a learned potential predicts that Sn₄PdNi₂ (#166) (pair: Ni Pd) has a lowest energy to swap two atoms with a machine-learned force field (MLFF-optimized cells, not reoptimized by DFT) of 0.25 eV and a MLIP energy of the most stable alternative ordering relative to the crystal (smallest cells, or any cell if clearly below the crystal, relaxed with the MLIP but not DFT) of 18 meV per atom.
a learned potential predicts that Pt₂GeP₂S (#4) (pair: Ge S) has a lowest energy to swap two atoms with a machine-learned force field (MLFF-optimized cells, not reoptimized by DFT) of 1.81 eV and a MLIP energy of the most stable alternative ordering relative to the crystal (smallest cells, or any cell if clearly below the crystal, relaxed with the MLIP but not DFT) of -4 meV per atom.
a learned potential gives LiGa2Al4SnAs7 (R3m) (pair: Al Ga) a lowest energy to swap two atoms with a machine-learned force field (MLFF-optimized cells, not reoptimized by DFT) of 0.03 eV and a MLIP energy of the most stable alternative ordering relative to the crystal (smallest cells, or any cell if clearly below the crystal, relaxed with the MLIP but not DFT) of 0.0 meV per atom.
a learned potential predicts that ScLu₂LaBa₃O₉ (#146) (pair: Lu Sc) has a lowest energy to swap two atoms with a machine-learned force field (MLFF-optimized cells, not reoptimized by DFT) of -0.17 eV and a MLIP energy of the most stable alternative ordering relative to the crystal (smallest cells, or any cell if clearly below the crystal, relaxed with the MLIP but not DFT) of -6 meV per atom.
a learned potential gives AuCuSiTe₃ (#9) (pair: Au Cu) a lowest energy to swap two atoms with a machine-learned force field (MLFF-optimized cells, not reoptimized by DFT) of 0.08 eV and a MLIP energy of the most stable alternative ordering relative to the crystal (smallest cells, or any cell if clearly below the crystal, relaxed with the MLIP but not DFT) of 0.0 meV per atom.
a learned potential gives WMo3As8Te8 (P3m1) (pair: Mo W) a lowest energy to swap two atoms with a machine-learned force field (MLFF-optimized cells, not reoptimized by DFT) of 0.00 eV and a MLIP energy of the most stable alternative ordering relative to the crystal (smallest cells, or any cell if clearly below the crystal, relaxed with the MLIP but not DFT) of 0.0 meV per atom.
a learned potential gives W₂KSbO₈ (#2) (pair: K Sb) a lowest energy to swap two atoms with a machine-learned force field (MLFF-optimized cells, not reoptimized by DFT) of -0.08 eV.
a learned potential predicts that Zr₂MgH₆ (#164) (pair: Mg Zr) has a lowest energy to swap two atoms with a machine-learned force field (MLFF-optimized cells, not reoptimized by DFT) of 1.06 eV and a MLIP energy of the most stable alternative ordering relative to the crystal (smallest cells, or any cell if clearly below the crystal, relaxed with the MLIP but not DFT) of 10 meV per atom.